First-principles data

monoclinic (P21/c) Hf0.5Zr0.5O2 with Ti on 6.25% of the cation sites, clamped to the polar phase's (001) plane at -3% biaxial strain, in its own lowest orientation, one quasi-random Hf15Zr15Ti2O64 cell by r2SCAN+rVV10 (remark: not checked against measurements) => mean static permittivity (at fixed strain) 18.5, static permittivity normal to the film (at fixed strain, with its long axis along the film's normal and its twofold axis in the film's plane) 15.7, mean optical permittivity 4.90, lowest principal static permittivity (at fixed strain) 15.3, middle principal static permittivity (at fixed strain) 19.6, highest principal static permittivity (at fixed strain) 20.7
Hf0.5Zr0.5O2 in the monoclinic P21/c phase, Sc substituting on 6.25% of cation sites and F on 3.12% of anion sites, zero stress, one Hf15Zr15Sc2O62F2 special quasirandom structure (SQS) by DFT-HSE06 => mean static permittivity (at fixed strain) 17.7, lowest principal static permittivity (at fixed strain) 15.1, middle principal static permittivity (at fixed strain) 18.4, highest principal static permittivity (at fixed strain) 19.6
rutile-phase TiO2 containing 2 Ga in place of Ti and 1 vacant O site per 8 formula units, single-domain (001) film at 0 K, biaxial strain of 0%, lowest-energy atomic arrangement found, space group P1, ideal rutile basis with a ≤ b, constant-strain values by DFT-PBEsol (remark: the same calculation in r2SCAN+rVV10 missed its lab check; functionals disagree on whether it's polar; the cell is polar, so this may be a frozen ferroelectric's response; undoped rutile TiO2 comes out much too soft) => mean static permittivity 94.8, static permittivity normal to the film 59.3, static permittivity along a 95.9, static permittivity along b 129, static permittivity along c 59.4
monoclinic P21/c HfO2 with 3.12% cation-site Mg doping and 1.56% of O sites vacant for charge compensation, -2% biaxial strain relative to the polar phase's (111) plane, lowest-energy orientation for this phase, one Hf31MgO63 SQS cell by r2SCAN+rVV10 (remark: not checked against measurements; the monoclinic phase is strongly distorted) => mean static permittivity (at fixed strain) 20.1, static permittivity normal to the film (at fixed strain, with its long axis at about 55° to the film's normal, its twofold axis at about 55° to the film's normal and the normal within its acute angle) 19.3, mean optical permittivity 4.51, lowest principal static permittivity (at fixed strain) 14.7, middle principal static permittivity (at fixed strain) 19.5, highest principal static permittivity (at fixed strain) 26.0
C-doped polar orthorhombic Hf0.5Zr0.5O2 (Pca2₁) with C on 3.12% of cation sites, zero stress, one Zr16Hf15CO64 special quasirandom structure (SQS) by DFT-PBEsol => mean static permittivity (at fixed strain) 23.4, static permittivity along the long axis a (at fixed strain) 21.0, static permittivity along b (at fixed strain) 24.7, static permittivity along the polar axis c (at fixed strain) 24.5
layered Ruddlesden-Popper perovskite Sr2TiO4, monodomain I4/mmm phase under (001) epitaxial strain of +2%, referred to ideal Ruddlesden-Popper axes a ≤ b, fixed-strain response at 0 K by r2SCAN+rVV10 with PBEsol's Born charges and ε∞ (remark: this method missed its lab check; functionals disagree on whether it's polar) => mean static permittivity 1370, static permittivity normal to the film 17.2, static permittivity along a 2040, static permittivity along b 2040, static permittivity along c 17.2
tetragonal (P42/nmc) ZrO2 with Si on 3.12% of the cation sites and uncompensated vacancies on 3.12% of the O sites, stress-free, one quasi-random Zr31SiO62 cell by DFT-PBEsol (remark: the same calculation in r2SCAN+rVV10 missed its lab check) => mean static permittivity (at fixed strain) 41.8, lowest principal static permittivity (at fixed strain) 22.7, middle principal static permittivity (at fixed strain) 50.7, highest principal static permittivity (at fixed strain) 51.9
gadolinium and tantalum co-doped tetragonal-phase ZrO2 (P42/nmc), at 3.12% and 3.12% of cation sites, respectively, zero stress, one Zr30GdTaO64 special quasirandom structure (SQS) by DFT-r2SCAN (remark: the same calculation in r2SCAN+rVV10 missed its lab check; functionals disagree widely) => mean static permittivity (at fixed strain) 68.2, lowest principal static permittivity (at fixed strain) 19.2, middle principal static permittivity (at fixed strain) 79.0, highest principal static permittivity (at fixed strain) 106.3
tetragonal (P42/nmc) Hf0.25Zr0.75O2 doped with 3.12 at.% Ce (cation basis), zero stress, one Zr24Hf7CeO64 special quasirandom structure (SQS) by DFT (LDA) (remark: the same calculation in r2SCAN+rVV10 missed its lab check) => mean static permittivity (at fixed strain) 42.0, lowest principal static permittivity (at fixed strain) 20.6, middle principal static permittivity (at fixed strain) 51.9, highest principal static permittivity (at fixed strain) 53.6
polar Pca2₁ phase of Hf0.5Zr0.5O2 with 6.25 cat.% Mg and compensating vacancies on 3.12% of O sites, (111) film, biaxial strain ε = +2%, one quasi-random cation arrangement in a Hf15Zr15Mg2O62 cell by r2SCAN+rVV10 (remark: not checked against measurements) => mean static permittivity (at fixed strain) 26.3, static permittivity normal to the film (at fixed strain) 26.2, mean optical permittivity 4.75, static permittivity along the long axis a (at fixed strain) 21.6, static permittivity along b (at fixed strain) 27.0, static permittivity along the polar axis c (at fixed strain) 30.5
scandium and molybdenum co-doped tetragonal-phase ZrO2 (P42/nmc), at 6.25% and 3.12% of cation sites, respectively, zero stress, one Zr29Sc2MoO64 special quasirandom structure (SQS) by r2SCAN+rVV10 (remark: this method missed its lab check) => mean static permittivity (at fixed strain) 42.7, lowest principal static permittivity (at fixed strain) 19.7, middle principal static permittivity (at fixed strain) 53.7, highest principal static permittivity (at fixed strain) 54.8
polar Pca2₁ phase of Hf0.5Zr0.5O2 with 6.25 cat.% Ga and compensating vacancies on 1.56% of O sites, (111) film, biaxial strain ε = 0%, one quasi-random cation arrangement in a Hf15Zr15Ga2O63 cell by r2SCAN+rVV10 (remark: not checked against measurements) => mean static permittivity (at fixed strain) 24.5, static permittivity normal to the film (at fixed strain) 25.4, mean optical permittivity 4.83, static permittivity along the long axis a (at fixed strain) 20.2, static permittivity along b (at fixed strain) 25.2, static permittivity along the polar axis c (at fixed strain) 28.2
polar orthorhombic (Pca21) ZrO2 with La on 3.12% of the cation sites, Y on 3.12% of the cation sites and compensating vacancies on 1.56% of the O sites, stress-free, one quasi-random Zr30LaYO63 cell by DFT (LDA) => mean static permittivity (at fixed strain) 25.1, static permittivity along the long axis a (at fixed strain) 21.7, static permittivity along b (at fixed strain) 26.3, static permittivity along the polar axis c (at fixed strain) 27.3
rutile-type TiO2 with 2 Y on the Ti sublattice and 2 F on the O sublattice per 8-formula-unit cell, energetically most favorable arrangement found, no external stress, P1 space group, axes of the rutile parent cell with a ≤ b, single-domain fixed-cell response at 0 K by r2SCAN+rVV10 with PBEsol's Born charges and ε∞ (remark: this method missed its lab check; the rutile cell is partly reconstructed; undoped rutile TiO2 comes out much too soft) => mean static permittivity 37.9, static permittivity along a 24.7, static permittivity along b 25.4, static permittivity along c 63.6
rutile-type TiO2 with 5 Zr substituted for Ti per 8 formula units, one quasi-random cell, stress-free, space group Imm2, the ideal rutile cell's axes a ≤ b, single domain at 0 K and fixed strain by DFT-PBEsol (remark: the same calculation in r2SCAN+rVV10 missed its lab check; the cell is polar, so this may be a frozen ferroelectric's response; undoped rutile TiO2 comes out much too soft) => mean static permittivity 51.5, static permittivity along a 47.3, static permittivity along b 47.3, static permittivity along c 59.7
La,F-codoped polar orthorhombic HfO2 (Pca2₁) with La on 3.12% of cation sites and F on 1.56% of anion sites, zero stress, one Hf31LaO63F special quasirandom structure (SQS) by DFT (LDA) => mean static permittivity (at fixed strain) 21.4, static permittivity along the long axis a (at fixed strain) 19.4, static permittivity along b (at fixed strain) 23.6, static permittivity along the polar axis c (at fixed strain) 21.3
lanthanum and niobium co-doped tetragonal-phase Hf0.5Zr0.5O2 (P42/nmc), at 12.5% and 12.5% of cation sites, respectively, zero stress, one Hf12Zr12La4Nb4O64 special quasirandom structure (SQS) by DFT-PBEsol (remark: the same calculation in r2SCAN+rVV10 missed its lab check; the tetragonal cell is distorted, and is tetragonal only on average) => mean static permittivity (at fixed strain) 41.6, lowest principal static permittivity (at fixed strain) 26.6, middle principal static permittivity (at fixed strain) 46.6, highest principal static permittivity (at fixed strain) 51.5
anatase TiO2 with 2 Al for Ti and 1 Mo for Ti in 8 formula units, lowest arrangement found, stress-free, space group Cm, the ideal anatase cell's axes a ≤ b, single domain at 0 K and fixed strain by DFT (LDA) (remark: the same calculation in r2SCAN+rVV10 missed its lab check) => mean static permittivity 29.9, static permittivity along a 32.1, static permittivity along b 34.6, static permittivity along c 22.9
monoclinic (P21/c) Hf0.5Zr0.5O2 with Al on 12.5% and Ge on 6.25% of cation sites and compensating vacancies on 3.12% of O sites, zero stress, one Hf13Zr13Al4Ge2O62 special quasirandom structure (SQS) by DFT-PBEsol => mean static permittivity (at fixed strain) 20.7, lowest principal static permittivity (at fixed strain) 17.9, middle principal static permittivity (at fixed strain) 20.1, highest principal static permittivity (at fixed strain) 24.0
FE o-phase ZrO2 (Pca2_1) containing clusters of adjacent substitutional La atoms (12.5% of cations) and compensating O vacancies (3.12% of O sites), fully relaxed Zr28La4O62 supercell by r2SCAN+rVV10 (remark: the polar phase is strongly distorted) => mean static permittivity (at fixed strain) 37.2, static permittivity along the long axis a (at fixed strain) 28.5, static permittivity along b (at fixed strain) 30.1, static permittivity along the polar axis c (at fixed strain) 53.0
monoclinic P21/c ZrO2 with 6.25% cation-site Pr doping and 1.56% of O sites vacant for charge compensation, zero stress, one Zr30Pr2O63 special quasirandom structure (SQS) by DFT-HSE06 => mean static permittivity (at fixed strain) 19.9, lowest principal static permittivity (at fixed strain) 16.9, middle principal static permittivity (at fixed strain) 20.7, highest principal static permittivity (at fixed strain) 22.1
perovskite SrTiO3 with 1 Zr for Ti in 4 formula units, (001) film clamped to the lattice of SrRuO3, space group P1, pseudocubic axes a ≤ b, single domain at 0 K and fixed strain by DFT-PBEsol (remark: the same calculation in r2SCAN+rVV10 missed its lab check; functionals give different space groups; for one orientation of the dopants; the cell is polar, so this may be a frozen ferroelectric's response; omits the quantum motion that keeps real SrTiO3 non-polar) => mean static permittivity 313, static permittivity normal to the film 45.1, static permittivity along a 435, static permittivity along b 460, static permittivity along c 45.1
RP-phase Sr3Ti2O7 with 1 Ba_Sr per 2 f.u., stress-free, space group Cmmm, the ideal Ruddlesden-Popper cell's axes a ≤ b, single domain at 0 K and fixed strain by DFT (LDA) (remark: the same calculation in r2SCAN+rVV10 missed its lab check) => mean static permittivity 97.7, static permittivity along a 133, static permittivity along b 133, static permittivity along c 27.4
Sn:ZrO2, monoclinic P21/c, with Sn on 6.25% of cation sites and uncompensated V_O on 3.12% of O sites, zero stress, one Zr30Sn2O62 special quasirandom structure (SQS) by r2SCAN+rVV10 (remark: not checked against measurements) => mean static permittivity (at fixed strain) 21.2, mean optical permittivity 5.12, lowest principal static permittivity (at fixed strain) 17.6, middle principal static permittivity (at fixed strain) 22.1, highest principal static permittivity (at fixed strain) 23.8
polar Pca2₁ phase of ZrO2 with 3.12 cat.% Ca and compensating vacancies on 1.56% of O sites, (001) film, biaxial strain ε = +2%, one quasi-random cation arrangement in a Zr31CaO63 cell by DFT (LDA) (remark: not checked against measurements) => mean static permittivity (at fixed strain) 26.7, static permittivity normal to the film (at fixed strain) 27.9, mean optical permittivity 5.42, static permittivity along the long axis a (at fixed strain) 22.6, static permittivity along b (at fixed strain) 29.4, static permittivity along the polar axis c (at fixed strain) 27.9
tetragonal (P42/nmc) ZrO2 with Ca on 6.25% of the cation sites and compensating vacancies on 3.12% of the O sites, stress-free, one quasi-random Zr30Ca2O62 cell by r2SCAN+rVV10 (remark: this method missed its lab check; the cell is held, and may deform if free; functionals disagree widely) => mean static permittivity (at fixed strain) 43.2, lowest principal static permittivity (at fixed strain) 24.1, middle principal static permittivity (at fixed strain) 47.8, highest principal static permittivity (at fixed strain) 57.5
Ti-doped polar orthorhombic ZrO2 (Pca2₁) with Ti on 9.38% of cation sites, zero stress, one Zr29Ti3O64 special quasirandom structure (SQS) by DFT-HSE06 => mean static permittivity (at fixed strain) 28.2, static permittivity along the long axis a (at fixed strain) 22.0, static permittivity along b (at fixed strain) 30.7, static permittivity along the polar axis c (at fixed strain) 32.0
P42/nmc tetragonal ZrO2, Y on 6.25% of cation sites, compensating O vacancies on 1.56% of O sites, -1% biaxial strain relative to the polar phase's (001) plane, lowest-energy orientation for this phase, one Zr30Y2O63 SQS cell by DFT-r2SCAN (remark: the same calculation in r2SCAN+rVV10 missed its lab check) => mean static permittivity (at fixed strain) 43.3, static permittivity normal to the film (at fixed strain, with its fourfold axis in the film's plane) 57.7, lowest principal static permittivity (at fixed strain) 20.2, middle principal static permittivity (at fixed strain) 50.2, highest principal static permittivity (at fixed strain) 59.5
perovskite phase of SrSnO3, (110) epilayer, biaxial strain 0%, SG P-1, pseudocubic a ≤ b, single domain, T = 0 K, const. strain by DFT-PBEsol (remark: not checked against measurements; functionals give different space groups) => mean static permittivity 17.2, static permittivity normal to the film 17.4, static permittivity along a 18.2, static permittivity along b 16.7, static permittivity along c 16.6
lanthanum and niobium co-doped tetragonal-phase ZrO2 (P42/nmc), at 3.12% and 3.12% of cation sites, respectively, zero stress, one Zr30LaNbO64 special quasirandom structure (SQS) by DFT (LDA) (remark: the same calculation in r2SCAN+rVV10 missed its lab check) => mean static permittivity (at fixed strain) 40.9, lowest principal static permittivity (at fixed strain) 21.7, middle principal static permittivity (at fixed strain) 46.4, highest principal static permittivity (at fixed strain) 54.5
P42/nmc tetragonal ZrO2, Ba on 3.12% of cation sites, compensating O vacancies on 1.56% of O sites, 0% biaxial strain relative to the polar phase's (111) plane, lowest-energy orientation for this phase, one Zr31BaO63 SQS cell by r2SCAN+rVV10 (remark: this method missed its lab check; linear only in small fields) => mean static permittivity (at fixed strain) 53.9, static permittivity normal to the film (at fixed strain, with its fourfold axis at about 55° to the film's normal) 52.5, lowest principal static permittivity (at fixed strain) 21.1, middle principal static permittivity (at fixed strain) 63.3, highest principal static permittivity (at fixed strain) 77.3
polar Pca2₁ phase of HfO2 with 6.25 cat.% Er and compensating vacancies on 1.56% of O sites, (111) film, biaxial strain ε = 0%, one quasi-random cation arrangement in a Hf30Er2O63 cell by DFT-PBEsol (remark: not checked against measurements) => mean static permittivity (at fixed strain) 22.3, static permittivity normal to the film (at fixed strain) 22.1, mean optical permittivity 5.07, static permittivity along the long axis a (at fixed strain) 19.8, static permittivity along b (at fixed strain) 24.1, static permittivity along the polar axis c (at fixed strain) 22.9